[r2SCAN+rVV10] H2S adsorbed on α-cristobalite SiO2(101) with 4.9 NH2 per nm², coverage 0.61 per nm², intact (remark: the surface is metastable, as it has a lower form): sum of the net atomic Bader charges over the adsorbate = -0.02 e, vacuum level shift ΔE_vac due to adsorption = 0.35 eV
[HSE] diamond cubic Si (Fd-3m), interstitial Hf, charge +1, spin 3/2, about Td symmetry, nucleus: Si with 4 Si at 2.35 to 2.36 Å, 5.96 Å from the atom with the most spin, mean of 12 alike: Voronoi spin population of the atom = 0.007 electrons, Ns↑ − Ns↓ in the atom's PAW sphere = 0.001 electrons, atomic p spin population ρp (PAW sphere) = 0.002 electrons
[r2SCAN-D4//ωB97X-D3(BJ)] gas-phase dissociation SiMe3(tBu) → SiMe3 + tBu (remark: not checked against measurements): BDE at 0 K = 3.10 eV
[r²SCAN] amorphous phase of In-Ga-Zn-O with 5:1:3 cation stoichiometry, O atom (bonded to 3 In and 1 Zn; 3.83 Å from the defect) at interstitial H (charge +1; as a hydroxyl; nearest metals In at 2.5 Å, In at 2.6 Å, In at 2.7 Å, In at 2.7 Å and In at 3.0 Å) (remark: not checked against measurements; a learned potential made the glass; without the cell's charged background, about 0.2 eV higher per unit of positive charge; with the core hole its sign may differ): initial-state O 1s core-level binding energy shift relative to the O average in the defect-free film = 0.13 eV, change in the atom's initial-state O 1s binding energy on introducing the defect = 0.02 eV
[LC-ωPBE-D3(BJ)/SMD//B3LYP-D4 with no outer waters and a literature proton hydration energy] ionic dissociation of C₉H₇NO in liquid H2O yielding C₉H₆NO⁻ + H⁺, ligand, in any protonation state: 8-hydroxyquinolinate (remark: the same calculation in ωB97M-V/SMD missed its lab check; the method's mean absolute error on like measurements is 3.8 log units): acid dissociation exponent at 25 °C = 17.2
[HSE06 on r2SCAN+rVV10 geometries] t-phase Hf₀.₅Zr₀.₅O₂ (P42/nmc) with 18.8% Sb (cation-site basis) and 4.69% compensating O vacancies (O-site basis), stress-free, one quasi-random Hf13Zr13Sb6O61 cell (remark: not checked against measurements; the tetragonal cell is distorted, and is tetragonal only on average): computed E_gap (counting any defect levels) = 3.8 eV
[r2SCAN ΔSCF on r2SCAN+rVV10 geometries] clean NiSi(010) (Pnma setting, b the shortest axis), Mo atom (bonded to 6 F) of intact adsorbed MoF6, coverage 0.89 per nm² (remark: its lab check passed, but had no case like this; the thin slab distorts; the surface is metastable, as it has a lower form; partly dissociated, with a bond stretched by over 18%; its calibration, in a metal, may not carry over; at best metastable, as a reacted form is lower; about the mean of a spin-split line; less sure for a transition metal in a compound): Mo 3d5/2 binding energy (referenced to the Fermi level, calibrated to one measured line) = 229.62 eV
[B2GP-PLYP-D3(BJ)//ωB97X-D3(BJ)] EI fragmentation SiH₂(PH₃) + e⁻ → [PH₃]⁺ + SiH₂ + 2e⁻ (gas phase) (remark: not checked against measurements): thermodynamic threshold energy at 0 K = 10.71 eV
[LAK on r2SCAN geometries] amorphous phase of In-Ga-Zn-O with 2:1:2 cation stoichiometry, In atom (bonded to 4 O; to 5 O without the defect; 2.55 Å from the defect) at an O vacancy holding two H (charge 0; as two H on metals; the missing O was bonded to 3 In and 1 Ga; nearest metals Ga at 1.9 Å, In at 2.3 Å, In at 2.6 Å, In at 2.6 Å and Ga at 3.3 Å) (remark: such values missed their lab check, which had only other elements; a learned potential made the glass): ¹¹⁵In quadrupolar coupling constant C_Q = -268 MHz
[rev-vdW-DF2] gaseous Al2(OtBu)6 in the saturated vapor over solid Al2(OtBu)6, molecular crystal, space group P-1, 1 formula unit per primitive cell, hypothetical packing copied from the In analogue, an ordered model of a disordered crystal (remark: this method missed its lab check on differences between like compounds; melting and decomposition are ignored; this method overstates metal-organics' vapor pressures, on average over tenfold; this functional's sublimation energies depend on the pseudopotentials): vapour-phase mole fraction at the temperature where the vapour pressure reaches 1 Torr = 1
[GGA-PBEsol] diffusion of the Al self-interstitial along the coincidence interface of RhAl(110) with O-terminated α-quartz SiO2(0001), matched at 10:6 surface cells, rotated by 0°, SiO2 strained by 0.9% and -1.1% (remark: the same calculation in r2SCAN missed its lab check; an idealized interface; may depend on the cell's width): barrier height for diffusive migration along [001] = 1.77 eV, barrier height for diffusive migration along [11̄0] = 2.28 eV, migration barrier along the easiest direction, referenced to bulk = 1.58 eV, migration barrier in the easiest direction minus the bulk's, plus the segregation energy = -8.50 eV
[HSE] zincblende GaSb, P interstitial (Pᵢ) (remark: an unsure finite-size correction; not converged with the cell's size; a lower state may be missing; a charge may not be stable; this method missed its lab check on levels): no-phonon line energy for electron trapping by the defect in charge state +1 = 0.45 eV, relaxation energy for electron capture in charge state +1 = 0.39 eV, mean energy of the phonons coupled to electron capture by a center of charge +1 = 12 meV, classical nonradiative multiphonon (NMP) barrier for electron capture in charge state +1 = 0.00 eV
[optB88-vdW//rev-vdW-DF2] CH₃CH₂CH on the silicon-terminated IrSi(011) surface, Miller index referred to axes b < a < c (remark: the same calculation in rev-vdW-DF2 missed its lab check): formation energy w.r.t. CH₄(g) + H₂(g) = 1.84 eV
[RPBE//rev-vdW-DF2] the reaction Ru(tmm)(CO)2* → Ru(CO)2* + tmm* on Ru(0001), tmm: trimethylenemethane (remark: the saddle has no imaginary mode on a rigid slab): forward barrier Ea,fwd, referenced to the adsorbed reactant = 0.90 eV
[HISS] a Si dangling bond (backed by three C) near the interface of SiO2 on the polar faces of 4H-SiC, 0.8 Å into the 4H-SiC from interface 1, the Si face, (0001), of 4H-SiC against SiO2, total charge 0, reaction: Si-H + HF → Si-F + H2 (remark: one path at one site in one model; not checked against measurements): activation barrier in the forward direction = 1.61 eV, activation energy for the reverse reaction, Ea,r = 2.12 eV, energy of reaction (final minus initial state) = -0.51 eV
[RPBE on rescaled r2SCAN geometries] Rh (Fm-3m), free-standing 1.76 nm thick (111) film, 8 atomic layers, with 8 H atoms/nm² adsorbed in an ordered layer on the top face, 300 K, current along [10-1] (remark: not checked against measurements; functionals differ widely on its moments; for the clean film: the relaxation wasn't fully converged): ballistic conductance normalized to the clean-film value in the same crystallographic direction = 0.939
[GGA-PBEsol] BaTiO₃ perovskite, (110) film clamped to the lattice of SrRuO3, space group Amm2, pseudocubic axes a ≤ b (remark: not checked against measurements): unit-cell edge length a = 3.976 angstrom, lattice parameter b = 3.976 angstrom, lattice constant c = 3.900 angstrom, formula unit volume Vfu = 61.61 Å3, mean interoctahedral B–X–B bond angle = 173.3 °, largest cell-angle deviation Δθ_max from 90° = 2.2 °
[HSE06 on r2SCAN geometries] a-InGaZnO₄ at a low density of 5.53 g/cm³, O atom (neighbours Ga at 1.81 Å (which has 4 O), Ga at 1.88 Å (4 O), In at 2.18 Å (4 O); 3.3 Å from the defect) at an O vacancy holding one H (charge 0; as H on metal; the missing O was bonded to 2 In and 1 Zn; nearest metals In at 1.9 Å, In at 2.3 Å, Zn at 2.4 Å, In at 3.2 Å and Zn at 3.3 Å) (remark: a learned potential made the glass; this form is never the stable one in HSE06): Ns↑ − Ns↓ in the atom's PAW sphere = 0.007 electrons, p-electron spin moment of the atom within its PAW sphere = 0.032 electrons
[HSE] alpha-Al₂O₃ (R3̄c, rhombohedral), N–C defect pair (N_O–C_O), charge +2, spin 1/2, about C1 symmetry, nucleus: Al with 5 O at 1.82 to 2.01 Å and 1 N at 2.25 Å, 3.17 Å from the atom with the most spin: quadrupole coupling constant CQ(²⁷Al) = 4.40 MHz, EFG asymmetry parameter η = 0.27, Voronoi spin population of the atom = 0.015 electrons, Ns↑ − Ns↓ in the atom's PAW sphere = 0.002 electrons, atomic p spin population ρp (PAW sphere) = 0.005 electrons, d-projected spin magnetization within the atom's PAW sphere = 0.003 electrons
[ωB97X-D3(BJ)] the gas-phase ligand exchange SiF4 + Si2H6 → SiHF3 + SiH3SiH2F: entropy of reaction at 298 K and 1 bar = 30.9 J/(mol K), ZPE contribution to the enthalpy of reaction = 2.2 kJ/mol
[r2SCAN + spin-orbit coupling] Fe2P-type Pd₂Ge, r2SCAN structure: Sharvin conductance per unit area through the (0001) plane = 0.520 ×10¹⁵ S/m², Sharvin conductance per unit area through the (101̄0) plane = 0.393 ×10¹⁵ S/m², Sharvin conductance per unit area through the (112̄0) plane = 0.396 ×10¹⁵ S/m², Sharvin conductance per unit area through the (101̄1) plane = 0.479 ×10¹⁵ S/m²
[binary-encounter-Bethe (BEB) theory on Hartree-Fock orbitals with an ωB97M-V threshold] gaseous IrCp(CO)(NMe3), name: carbonyl(cyclopentadienyl)(trimethylamine)iridium (remark: not checked against measurements; Hartree-Fock's electronic state may differ from DFT's): electron-impact total ionization cross section (TICS) at 50 eV = 28.8 Å², electron-impact total ionization cross section (TICS) at 70 eV = 30.6 Å², electron-impact total ionization cross section (TICS) at 100 eV = 30.0 Å², electron-impact total ionization cross section (TICS) at 200 eV = 24.1 Å², electron-impact total ionization cross section (TICS) at 500 eV = 14.3 Å², electron-impact total ionization cross section (TICS) at 1000 eV = 8.69 Å²
[BEEF-vdW on rescaled rev-vdW-DF2 geometries] substitutional O on the Si site 3.5 Å below the Ni-terminated δ-Ni₂Si(100) surface, axes b < a < c (remark: the same calculation in rev-vdW-DF2 missed its lab check on pure metals; the clean slab may be magnetic): energy to replace one silicon atom with oxygen, using gaseous H₂O minus H₂ as the source and solid silicon as the sink = 3.98 eV
[HSE] monoclinic HfO₂ (P2₁/c, monoclinic), H–Al defect pair (Hᵢ–Al_Hf), charge +1, spin 1/2, about C1 symmetry, nucleus: Hf with 7 O at 2.01 to 2.29 Å, 2.13 Å from the atom with the most spin (remark: a lower, rearranged state exists; the isotropic part lacks core polarization): hafnium-177 hyperfine interaction tensor eigenvalue closest to zero = -19.9 MHz, principal component of A(¹⁷⁷Hf) with the second-largest magnitude = -21.2 MHz, ¹⁷⁷Hf principal hyperfine coupling constant (largest in magnitude) = -22.7 MHz